{"formula": "In2Zn3Ba2", "sg": "C2/m", "xc": "r2SCAN", "elastic constant (C44) [GPa]": 10.8, "elastic constant (C55) [GPa]": 11.0, "elastic constant (C66) [GPa]": 19.6, "elastic constant (C15) [GPa]": -2.5, "elastic constant (C25) [GPa]": 5.0, "elastic constant (C35) [GPa]": -9.4}
{"formula": "BaCoSe2O6", "sg": "C2/c", "xc": "r2SCAN+U", "elastic constant (C11) [GPa]": 54.2, "elastic constant (C12) [GPa]": 31.7, "elastic constant (C13) [GPa]": 32.8, "elastic constant (C22) [GPa]": 105, "elastic constant (C23) [GPa]": 51.4, "elastic constant (C33) [GPa]": 102}
{"formula": "NiAgSrF6", "sg": "P2_1/c", "xc": "r2SCAN+U", "elastic constant (C46) [GPa]": 8.4}
{"formula": "CuH10C10P2O2I", "sg": "C2", "xc": "r2SCAN+rVV10", "elastic constant (C44) [GPa]": 3.8, "elastic constant (C55) [GPa]": 4.6, "elastic constant (C66) [GPa]": 8.9, "elastic constant (C15) [GPa]": -4.9, "elastic constant (C25) [GPa]": -1.1, "elastic constant (C35) [GPa]": -0.7}
{"formula": "CuZr2GeSi3", "sg": "Cmcm", "xc": "r2SCAN", "elastic constant (C44) [GPa]": 110, "elastic constant (C55) [GPa]": 117, "elastic constant (C66) [GPa]": 111}
{"formula": "Bi2Ba6PN", "sg": "P2_1/c", "xc": "r2SCAN+rVV10", "elastic constant (C11) [GPa]": 45.8, "elastic constant (C12) [GPa]": 27.8, "elastic constant (C13) [GPa]": 25.9, "elastic constant (C22) [GPa]": 47.5, "elastic constant (C23) [GPa]": 20.2, "elastic constant (C33) [GPa]": 59.6}
{"formula": "Ir5Y6", "sg": "Immm", "xc": "r2SCAN", "elastic constant (C44) [GPa]": 39.4, "elastic constant (C55) [GPa]": 57.4, "elastic constant (C66) [GPa]": 40.9}
{"formula": "C10H22O4SeSn2", "sg": "P-1", "xc": "r2SCAN+rVV10", "elastic constant (C44) [GPa]": 5.1, "elastic constant (C55) [GPa]": 7.2, "elastic constant (C66) [GPa]": 7.9, "elastic constant (C14) [GPa]": -1.8, "elastic constant (C15) [GPa]": -0.9, "elastic constant (C16) [GPa]": 3.5}
{"formula": "CePaN2Te", "sg": "I4mm", "xc": "r2SCAN", "elastic constant (C11) [GPa]": 206, "elastic constant (C12) [GPa]": 48.2, "elastic constant (C13) [GPa]": 39.9, "elastic constant (C33) [GPa]": 110, "elastic constant (C44) [GPa]": 12.0, "elastic constant (C66) [GPa]": 75.7}
{"formula": "ZnRh4Ti5", "sg": "P4/mmm", "xc": "r2SCAN", "remark": "elastically unstable", "elastic constant (C11) [GPa]": 174, "elastic constant (C12) [GPa]": 216, "elastic constant (C13) [GPa]": 159, "elastic constant (C33) [GPa]": 225, "elastic constant (C44) [GPa]": 60.3, "elastic constant (C66) [GPa]": 61.2}
{"formula": "ZnPtPdSr2", "sg": "Imm2", "xc": "r2SCAN", "elastic constant (C11) [GPa]": 115, "elastic constant (C12) [GPa]": 39.1, "elastic constant (C13) [GPa]": 56.8, "elastic constant (C22) [GPa]": 94.5, "elastic constant (C23) [GPa]": 34.6, "elastic constant (C33) [GPa]": 105}
{"formula": "Bi2Y6AsTe3", "sg": "C2/m", "xc": "r2SCAN+rVV10", "elastic constant (C11) [GPa]": 133, "elastic constant (C12) [GPa]": 23.4, "elastic constant (C13) [GPa]": 27.6, "elastic constant (C22) [GPa]": 117, "elastic constant (C23) [GPa]": 60.0, "elastic constant (C33) [GPa]": 110}